With r²SCAN, we obtain for Zn2Cu6Mn (No. 12) an average Bader volume of Mn of 11.6 Å3, an average Bader volume of Cu of 12.4 Å3 and an average Bader volume of Zn of 12.2 Å3.